DFT results

compound & symmetry & system & theory & remark & result \\
\hline
monoclinic hafnia & P2$_1$/c, monoclinic & S$_{O}$ defect, on the O site with 3 Hf neighbours at a mean 2.08 Å, net spin 0 μB at charge +8 and 1 μB at charge +7 & HSE06 hybrid DFT & it has rearranged away from the named sites; the same atoms are lower as another defect; one charge is never the lowest (negative U); an unsure charge correction; such values missed their lab check & Franck–Condon energy E$_{FC}$ in final charge state +8, from the ground-state geometry of initial charge state +7 3.02 eV; Franck–Condon energy E$_{FC}$ in final charge state +7, from the ground-state geometry of initial charge state +8 2.69 eV \\
amorphous In-Ga-Zn oxide (In:Ga:Zn = 5:1:3) & - & In atom (bonded to 6 O; 3.40 Å from the defect) at an O vacancy holding two H (charge 0; as two H on metals; the missing O was bonded to 2 In and 1 Zn; nearest metals In at 2.1 Å, In at 2.1 Å, Zn at 2.2 Å, In at 3.2 Å and Zn at 3.2 Å) & r2SCAN meta-GGA & not checked against measurements; a learned potential made the glass; with the core hole its sign may differ & In 1s binding energy shift without final-state effects, relative to the In average in the defect-free film -0.28 eV; change in the atom's initial-state In 1s binding energy on introducing the defect -0.08 eV \\
Zn/Ta co-substituted wurtzite GaN with cation-site fractions of 16.7% Zn and 8.33% Ta & - & stress-free, one quasi-random Ga36Zn8Ta4N48 cell, uniform polarization reversal through the layered hexagonal structure & HSE06 on r²SCAN+rVV10 geometries & not checked against measurements & transition-state energy for polarization switching, relative to the initial polar state 375.1 meV per formula unit \\
4H-SiC & P63mc & Ni on Si's site, 4H polytype, charge 0, spin 1, on the hexagonal site of Si, about Cs symmetry, nucleus: Si with 4 C at 1.88 to 1.89 Å, 3.1 Å from the atom with the most spin, mean of 2 alike & PBEsol on HSE06 geometries & the isotropic part lacks core polarization & isotropic part of the ²⁹Si hyperfine tensor -6.09 MHz; ²⁹Si dipolar hyperfine coupling T (A∥ = a$_{iso}$ + 2T) -0.83 MHz \\
P21/c Hf$_{0.5}$Zr$_{0.5}$O$_2$ with 12.5% of the cations replaced by Lu and 12.5% by Nb & - & stress-free, one quasi-random Hf12Zr12Lu4Nb4O64 cell & DFT-LDA & not checked against measurements & mean electronic dielectric constant 5.32 \\
clean (110) facet of rutile-structured TiO$_2$ & - & reaction Ti(HCOO)2* + HCOOH(g) → Ti(HCOO)3* + H* (on O) at a top Ti atom (originally bonded to 5 O), 1.15 nm² cell & ωB97M-V//r²SCAN+rVV10 & not checked against measurements; a state may be metastable; sensitive to the slab's thickness & reaction energy of the ligand uptake step -0.65 eV \\
one In atom on free-standing monolayer 1H-MoS$_2$ with one S vacancy in the top face, under 4% biaxial tensile strain & - & at the transition state for passing through & r²SCAN+rVV10 & - & deformation energy of the sheet 4.34 eV \\
the reaction Ir(MeCp)(cod)* → Ir(cyclo[C(CH2)CHCHCHCH])(cod)* + H* on Ir(111) precovered with 1.2 (MeCp) per nm² & - & 1.61 nm² cell, cod: 1,5-cyclooctadiene & optB88-vdW//rev-vdW-DF2 & the same calculation in rev-vdW-DF2 missed its lab check on clean surfaces' barriers; it binds differently on the clean surface & ΔE$_{TS}$ relative to the clean surface (gas-phase reference for both) 0.32 eV \\
germanium (Ge) & Fd$\bar{3}$m, cubic & antimony on a germanium site at a coherent twin boundary (CTB) on (111), charge +1 & r²SCAN (VASP) & - & net atomic charge of Sb from Bader analysis, site nearest the fault plane 0.0 e; minimum Sb–Ge separation for the site nearest the fault plane 2.637 Å; Sb off-site displacement (site nearest the fault plane) 0.00 Å; QTAIM charge of Sb at a site remote from the fault 0.0 e; smallest antimony–germanium separation well away from the fault 2.635 Å; distance of the Sb atom from its ideal site in the bulk-like region far from the fault 0.00 Å \\
amorphous multicomponent oxide with In, Ga and Zn cations in a mole ratio of 3:1:2 & - & Ga atom (bonded to 4 O; 3.20 Å from the defect) at interstitial H (charge -1; as H on metal; nearest metals Zn at 1.7 Å, Ga at 1.8 Å, In at 2.6 Å, Ga at 3.2 Å and Zn at 3.2 Å) & HSE06 on r²SCAN geometries & such values missed their lab check; a learned potential made the glass; usually not the lowest form at this charge; the sign means little, as η is near 1 & ⁷¹Ga quadrupole coupling constant (C_Q) 7.8 MHz \\
AlClI$_2$(ads) → AlI$_2$(ads) + Cl(ads) on RhAl(110) with mixed Al/Rh termination & - & - & harmonic transition-state theory on rev-vdW-DF2 & this method missed its lab check on barriers; the saddle has no imaginary mode on a rigid slab & log10 of the reaction probability per gas-surface collision at 300 °C 0.0 \\
reaction dmap* + N2H4* → Hdmap* + NH2NH* on Ni(111) & - & Hdmap: 1-dimethylamino-2-propanol, dmap: 1-dimethylamino-2-propoxide & rev-vdW-DF2 & this method missed its lab check; the saddle is only one stage's, and another may be higher; DFT didn't follow the whole path & activation energy relative to the separately adsorbed reactants 0.78 eV \\
wurtzite BeO & P63mc & Ga on Be's site, charge +1, no free-carrier scattering, 1e20 defects/cm³ & PBEsol (partly with r²SCAN force constants) + T-matrix and Boltzmann transport & the same calculation in r2SCAN missed its lab check on dopants that give free carriers & average phonon-defect scattering rate at 3 THz due to the mass difference only 4.3 ns⁻¹; average phonon-defect scattering rate at 4 THz due to the mass difference only 26 ns⁻¹; average phonon-defect scattering rate at 6 THz due to the mass difference only 360 ns⁻¹; average phonon-defect scattering rate at 8 THz due to the mass difference only 92 ns⁻¹; average phonon-defect scattering rate at 12 THz due to the mass difference only 56 ns⁻¹; average phonon-defect scattering rate at 16 THz due to the mass difference only 74 ns⁻¹ \\
selenium adatom on a free-standing trigonal-prismatic (2H) WS$_2$ monolayer & - & - & HSE06 hybrid DFT & depends on the cell's size; such values missed their lab check & donor level (1+/0) above E$_v$ -0.27 eV; donor ionization energy (1+/0) 2.63 eV; ε(+1/0) − E$_{vac}$ -6.39 eV \\
2×1 reconstruction of Si(100) with one OH and one H coadsorbed on each dimer and OH at the same end of every dimer in a row & - & MoO2Cl2 adsorbed on a full inhibitor layer of (dimethylamino)trimethylsilane (bound by SiMe3(NMe2) + H* → SiC3H9* + C2H7N; 3.4 per nm²), less one molecule per cell,, 1.18 nm² cell, gas at 10 Pa & transition-state theory on r²SCAN+rVV10 & not checked against measurements; with estimated vibrations & log₁₀ of the equilibrium fractional surface coverage of the undissociated molecule at 400 °C, reactions excluded -7.9 \\
the gas-phase dissociation WO2I → WO2 + I & - & - & r²SCAN-D4//ωB97X-D3(BJ) & not checked against measurements & bond cleavage energy at 0 K 3.57 eV \\